Calculated properties

monoclinic K5Mo4O14F (C2/c) by DFT-r2SCAN -> average QTAIM atomic volume of K 19.5 Å3, average QTAIM atomic volume of Mo 10.0 Å3, average QTAIM atomic volume of O 17.4 Å3, average QTAIM atomic volume of F 14.3 Å3
tetragonal CeRh2Si2 (I4/mmm) by DFT-r2SCAN -> width of the hyperbolic frequency range 0.00 eV, mean imaginary part of the interband dielectric function from 800 to 2500 nm 41
tetragonal Y2NiCu3Ge4 (P-4m2) by DFT-r2SCAN -> avg. Bader charge (Y) 1.74 e, avg. Bader charge (Ni) -0.40 e, avg. Bader charge (Cu) -0.37 e, avg. Bader charge (Ge) -0.49 e
rhombohedral zinc tin arsenide (R3m) by r2SCAN+rVV10 -> solar absorptance at zero transmittance 62 %, VLT (10 nm film) 41 %, width of the hyperbolic frequency range 0.00 eV, mean imaginary part of the interband dielectric function from 800 to 2500 nm 4.3
orthorhombic KSmF4 (Pnma) by DFT-r2SCAN -> CBM effective mass 0.76 m0
Ho2Rh3Sn5 (Cmc21) by DFT-r2SCAN -> N(EF) including spin-orbit coupling 0.39 per eV per atom
FeRu2Ir3 (P21/m) by DFT-r2SCAN -> plasma frequency 3.48 eV, rms electron group velocity at EF 2.57 ×10⁵ m/s, electrical resistivity times electron MFP 11.7 ×10⁻¹⁶ Ω m², minimum plasma frequency 3.07 eV, largest principal plasma frequency 3.90 eV, ρλ along the most favorable axis 9.39 ×10⁻¹⁶ Ω m²
orthorhombic Fe2Pd3Pt (Cmcm) by DFT-r2SCAN -> ΔHf -0.20 eV atom⁻¹
orthorhombic Hf2ZrNi2AuZn3 (Amm2) by DFT-r2SCAN -> reflectance (λ = 450 nm) 58 %, reflectance (λ = 550 nm) 60 %, reflectance (λ = 633 nm) 56 %, reflectance (λ = 650 nm) 54 %
tetragonal YCu8Zn4 (I4/mmm) by DFT-r2SCAN -> per-atom electron population of the occupied Y(4d) states 2.4, mean energy of the filled yttrium 4d states measured from the Fermi level -2.61 eV, per-atom electron population of the occupied Cu(3d) states 9.8, mean energy of the filled copper 3d states measured from the Fermi level -3.13 eV, per-atom electron population of the occupied Zn(3d) states 10, mean energy of the filled zinc 3d states measured from the Fermi level -7.72 eV
triclinic Li4TeO5 (P-1) by r2SCAN shifted to the HSE06 gap -> photon energy at which the direct absorption coefficient reaches 1 μm⁻¹ 5.29 eV, calculated optical absorption onset relative to Eg 0.39 eV, photon energy at which the direct absorption coefficient reaches 10 μm⁻¹ 5.65 eV, direct optical absorption coefficient α at λ = 589 nm 0.00 per μm, ideal solar conversion efficiency of a 0.5 micron thick PV cell without phonon-assisted absorption 0.0 %
monoclinic Rb3K2NaI6 (C2/m) by r2SCAN+rVV10 -> electric field gradient Vzz at K 0.43 ×10²¹ V/m², asymmetry parameter of the electric field gradient at K 0.07, size of the K NMR quadrupolar coupling CQ 0.626 MHz, K NQR frequency ν_NQR (highest line) 0.313 MHz, electric field gradient Vzz at Na 0.041 ×10²¹ V/m², asymmetry parameter of the electric field gradient at Na 0.75
CaBi2F11 (Ibam) by DFT-r2SCAN -> orbital-resolved DOS at EF for Ca 3d (eV⁻¹ per Ca atom) 0.046, orbital-resolved DOS at EF for Bi 6s (eV⁻¹ per Bi atom) 0.52, orbital-resolved DOS at EF for Bi 6p (eV⁻¹ per Bi atom) 0.043, orbital-resolved DOS at EF for F 2p (eV⁻¹ per F atom) 0.16
KHPo (Pm) by r2SCAN+rVV10 -> ρλ along the worst axis 186 ×10⁻¹⁶ Ω m²
Ca2LaPaN4 (P2/m) by DFT-r2SCAN -> per-atom electron population of the occupied La(5d) states 1.6, band center ε_5d − E_VBM of occupied La states -1.75 eV, per-atom electron population of the occupied La(4f) states 0.2, band center ε_4f − E_VBM of occupied La states -1.04 eV, per-atom electron population of the occupied Pa(6d) states 2.1, band center ε_6d − E_VBM of occupied Pa states -2.12 eV
Ti2O(AsO4)2·H2O (C2) by DFT-r2SCAN -> ΔHf -2.03 eV atom⁻¹